Computed values

When a Ga atom (bonded to 4 O; 2.57 Å from the defect) at interstitial H (charge +1; as a hydroxyl; nearest metals In at 2.5 Å, Ga at 2.6 Å, In at 2.7 Å, In at 2.7 Å and In at 2.8 Å) in amorphous In-Ga-Zn oxide (In:Ga:Zn = 3:1:1) is calculated with r2SCAN (remark: such values missed their lab check; a learned potential made the glass), the ⁷¹Ga quadrupolar coupling constant C_Q is -12.1 MHz and the electric-field-gradient (EFG) asymmetry η is 0.33.
When the gas-phase reaction Al(C2H5)2(MeCp) → AlH(C2H5)(MeCp) + C2H4 is calculated with ωB97M-V//PBE0-D3(BJ) (remark: this method missed its lab check), the ΔH_298K of reaction is 113.8 kJ mol⁻¹.
When the reaction O-H* + HfCp(OMe)3 → O-Hf(C5H5)(OMe)2* + MeOH (HfCp(OMe)3 = (cyclopentadienyl)trimethoxohafnium) on non-crystalline Ta2O5 with 4.7 surface OH groups per square nanometer (1.27 nm² periodic slab model) is calculated with rev-vdW-DF2//r2SCAN+rVV10 (remark: r2SCAN+rVV10 missed its lab check on barriers; includes a rearrangement of the surface; one patch of a glass that a learned potential made; the slab has a lower form), the transition-state energy relative to the adsorbed state is 0.39 eV.
When the reaction [C4H10O3P]* + Ru(tmm)(CO)3 → [C4H10O3P]Ru(tmm)(CO)2* + CO (Ru(tmm)(CO)3 = tricarbonyl(trimethylenemethane)ruthenium) at a full inhibitor layer of butylphosphonic acid (bound by BuPO3H2 + OH* → PC4H10O3* + H2O; 3.3 per nm²), less one molecule per cell, on non-crystalline HfO2 with 6.7 surface OH groups per square nanometer (1.19 nm² periodic slab, gas held at 10 Pa) is calculated with transition-state theory on HSE06-D3(BJ)//r2SCAN+rVV10 (remark: not checked against measurements; an unconfirmed saddle; one patch of a glass that a learned potential made; with estimated vibrations), the Arrhenius activation energy for reaction from the adsorbed state (250 °C) is 1.92 eV, the base-10 logarithm of the unimolecular rate constant from the adsorbed state in s⁻¹ at 250 °C is -5.3, the base-10 logarithm of the reverse rate coefficient in s⁻¹ at 250 °C is 9.0 and the log10 of the reaction probability per surface collision at 250 °C is -14.6.
When an O vacancy near the interface of amorphous SiO2 on amorphous InGaZnO4 (model 2) (2.9 Å into the amorphous SiO2 from interface 1, at a site bonded to 2 Si) is calculated with r2SCAN (remark: one site in one model; the defect moves or rebonds away from this site; includes a wider rearrangement of the stack; the carrier is trapped on other atoms nearby; not converged with the cell's size; the same calculation in HSE06 missed its lab check), the U_eff (q = +1) is -0.25 eV.
We ran r2SCAN on an O atom (bonded to 1 In and 3 Zn at 1.94 to 2.23 Å) in non-crystalline In-Zn oxide of metal composition In:Zn = 1:1 (quenched structure 4, no defects) (remark: such values missed their lab check; a learned potential made the glass; the sign means little, as η is near 1) and found that its ¹⁷O quadrupole coupling constant (C_Q) is 1.99 MHz and its electric-field-gradient (EFG) asymmetry η is 0.95.
We ran RPBE ΔSCF on r2SCAN+rVV10 geometries on a Si atom (in C3H7Si; bonded to C, and to 4 Mo of the surface) of reacted Si(nPr)Cl3 (split into C3H7Si (on Mo) and 3 × Cl (on Mo)) on bare (110)-oriented molybdenum surface (surface coverage 0.89 nm⁻²) (remark: its lab check passed, but had no case like this; other products may be lower) and found that its EB(Si 2p3/2) (EF = 0, calibrated to one experimental line) is 98.64 eV.
We ran DD-PBE0 on r2SCAN geometries on an added Rh atom in a-HfSiO4 (defect charge 0, energetically preferred site of each cell, arithmetic mean over cells) (remark: not checked against measurements; a learned potential made the glass) and found that its solution energy with a gas-phase Rh atom as reference is -1.97 eV.
When the overall reaction Pt(PF3)4(g) + (1/2) Si2H6(g) = PtSi(s) + 4 PF3(g) + (3/2) H2(g) is calculated with CCSD(T) with measured sublimation enthalpies and rev-vdW-DF2's formation energy of the solid, the change in enthalpy on reaction, ΔH, at 298 K is 0.02 eV.
We ran r2SCAN on r2SCAN+rVV10 geometries on the reaction Si-N + NH3 → Si-NH2 + H-N of one molecule with one Si-N bond in amorphous Hf2Si2O5N2 network (for one typical Si–N bond of length 1.72 Å, Si bound to 2 O and 2 N, departing N bound to 3 Si, Si–N–Si angles of 109° and 128° to this bond) (remark: barely checked against measurements; a learned potential made the glass; other bonds change too; probably about 0.2 eV too low, to judge by coupled cluster on molecules; the search is unsure in glasses with a metal; the attacked bond doesn't fully break) and found that its barrier height ΔE‡ relative to the infinitely separated molecule and glass is 2.45 eV and its ETS − E(lowest state of the molecule beside the bond) is 1.84 eV.
When YPtGe (space group Pnma) (DFT-r2SCAN optimised structure, b0 < a0 < c0) is calculated with HSE06, the average carrier speed at the Fermi level is 6.97 ×10⁵ m/s.
When H2 adsorbed on a full inhibitor layer of ethanol (bound by EtOH + OH* → C2H5O* + H2O; 4.1 per nm²) on amorphous TiO2 with 4.1 OH per nm² (1.46 nm² cell) is calculated with transition-state theory on rev-vdW-DF2//r2SCAN+rVV10 (remark: r2SCAN+rVV10 missed its lab check on layers' densities and losses; one patch of a glass that a learned potential made), the lg(k_des/s⁻¹), molecular desorption, T = 150 °C is 12.8, the lg(k_des/s⁻¹), molecular desorption, T = 250 °C is 12.8, the lg(k_des/s⁻¹), molecular desorption, T = 350 °C is 12.8 and the lg(k_des/s⁻¹), molecular desorption, T = 450 °C is 12.7.